- AuIn2 (space group Fm-3m): r2SCAN heat of formation -0.31 eV per atom; vs experiment: formation enthalpy -18 kcal/mol, or -0.26 eV/atom (298.15 K)
- PdCu4Al2 (space group I4/mmm): PBEsol crystallographic density D_x 7.85 g cm⁻³, DOS at the Fermi level 0.31 per eV per atom
- TlSbP2Se6 (space group P21): r2SCAN+rVV10 average volume per atom 27.0 Å³/atom
- magnesium titanium oxide (Mg₂TiO₄) (space group R3m): r2SCAN average volume per atom 10.7 Å³/atom
- Cs₂BrClF₂ (space group Cmmm): r2SCAN high-frequency relative permittivity 2.69, min. optical phonon freq. (Γ point) 33 cm-1, highest optical phonon frequency for q → 0 including the nonanalytic term 399 cm-1, lowest polar phonon frequency 70 cm-1, static birefringence 1.98
- niobium zinc boride (NbZnB₄) (space group Immm): r2SCAN heat of formation -0.21 eV per atom
- Ni2RuBe2 (space group I4/mmm): r2SCAN r.m.s. velocity on the Fermi surface 4.45 10⁵ m/s
- hafnium indium carbide (Hf₂In₃C) (space group P3̄m1): r2SCAN+rVV10, from the Fermi surface average plasma frequency 5.59 eV
- CsNi3HgS2 (space group R-3m): r2SCAN net magnetic moment μ 0.00 μB/atom
- strontium hafnium phosphide (SrHf₃P₄) (space group R3̄m): phonons alone in PBEsol, at 300 K electron mean free path at room temperature 6.8 nm
- tungsten chromium cobalt boride (WCrCo₂B₂) (space group Pmn2₁), wavelength: 450, thickness: 10: PBEsol minimum plasma energy over polarizations 1.66 eV, second-largest principal plasma energy ħω_p as a fraction of the largest 0.87, optical reflectance for 450 nm light 57 %, Q_LSP (−ε′/ε″) at 450 nm 0.10, L* value 82, a* 1
- La2CI2 (space group R-3m): r2SCAN+D4 heat of formation -1.11 eV per atom